crystal  space group  functional  formation enthalpy [eV atom⁻¹]
Ag₅Au₅Zn₂  C2/m, monoclinic  r²SCAN  -0.1